Compound  Symmetry  System  Functional  Remark  Result
ScPS2Se2  P1  -  PET-OMat-S (machine-learned potential)  -  mean atomic volume 26 Å³ per atom
AlMo4TiW2  R3m  -1% [0001] uniaxial strain  EAM (force field)  -  mean atomic volume 16 Å³ per atom
Ga2Ni2PdRh  P4mm  -  LDA  doubtful: it includes the strain energy of another functional's geometry  E_form -0.4 eV/atom
Ge6Se5Te  C2/m  +1.5% [100] uniaxial strain  r²SCAN  -  mean atomic volume 24 Å³ per atom
Ag8HfZr  C2/m  +2.4% [100] uniaxial strain  GGA-PBEsol  -  electronic density of states near the Fermi level (within about 0.2 eV) 0.416 states/eV per atom; tension-positive uniaxial stress 2.645 GPa
Ag4CuIn  F-43m  -  r²SCAN  -  E_form 0.2 eV/atom
GaAlPAs  Pmm2  +2.25% biaxial strain in the (100) plane, other dimensions held  GGA-PBEsol  -  energy difference ΔE with respect to the unstrained lattice 11.73 meV per atom; half-trace of the in-plane stress tensor (compression negative) 3.927 GPa
AgBaZn2  R-3m  -  HSE  -  E_form -0.2 eV/atom
InGaCrAlO6  R3  spins parallel  HSE  -  maximum local spin moment 2.428 Bohr magnetons
CaFeAgSi2  I-4m2  -  PET-OMat-S (machine-learned potential)  not the ground state  lowest ω_opt(Γ) (< 0 if imaginary) 131.3 cm^-1
MoPtS6Sn  P3m1  -  rev-vdW-DF2  -  electronic density of states near the Fermi level (within about 0.2 eV) 0.190 states/eV per atom
CdClI  P21/m  +1.2% [001] uniaxial strain  HSE06+D3  -  a-axis length 6.855 Å; b-axis length 4.098 Å; c-axis length 7.038 Å; crystal density 4.644 g/cc; mean NN distance 2.759 Å; min. Cd–1NN distance 2.667 Å
GeNi3Ru3Si5  P4mm  -  r2SCAN-L  -  electronic density of states near the Fermi level (within about 0.4 eV) 0.452 states/eV per atom
Al3In5P4Sb4  R3m  +1.6% biaxial strain in (0001), no Poisson relaxation  HSE  -  calculated energy gap 0.2 eV
BiS4Tl2Y  P2/m  P2/m-type order, 46% pairs of dissimilar atoms  HSE  -  calculated energy gap 1.3 eV
TiRuSi  Pnma  +2% uniaxial strain along [010], other dimensions held  mBEEF  doubtful: the average over energy may be far from the value at the Fermi level itself, and can even change the other way  electronic density of states near the Fermi level (within about 0.4 eV) 0.428 states/eV per atom
CdSSeZn  R3m  -  Stillinger-Weber (force field)  -  mean atomic volume 24 Å³ per atom
GaPdPt2Sc4  R-3m  +1.5% [0001] uniaxial strain  GGA-PBEsol  -  mean atomic volume 18 Å³ per atom
Ti2Cu3  P4/nmm  +2.4% biaxial strain in the (001) plane  GGA-PBEsol  -  electronic density of states near the Fermi level (within about 0.2 eV) 0.497 states/eV per atom; near-EF spin polarization 0.88 %; maximum local spin moment 0.220 Bohr magnetons; energy difference ΔE with respect to the unstrained lattice 11.08 meV per atom; half-trace of the in-plane stress tensor (compression negative) 5.416 GPa
TiMo3  Immm  -  HSE03  -  electronic density of states near the Fermi level (within about 0.2 eV) 0.606 states/eV per atom
Pb2SeTe2Zn  I4/mmm  -  PET-OMat-S (machine-learned potential)  -  elastic modulus C44 7.61 GPa; νH 0.237; speed of sound (longitudinal, polycrystalline) 2.449 km s⁻¹; polycrystalline shear wave velocity 1.438 km s⁻¹; Debye temperature from elastic wave velocities 149.6 K
Mo3S2Se2Te2  Cm  under an applied pressure of 3 GPa  HSE  -  calculated energy gap 1.0 eV
AlInSe4Sr  P4/nbm  -  MACE-MPA-0 (machine-learned potential)  without LO-TO splitting  highest phonon wavenumber at q = 0 (without LO–TO splitting) 347 cm^-1
CoNiAg2  P-6m2  -  HSE  -  electronic density of states near the Fermi level (within about 0.2 eV) 0.304 states/eV per atom; near-EF spin polarization -18.80 %; maximum local spin moment 1.992 Bohr magnetons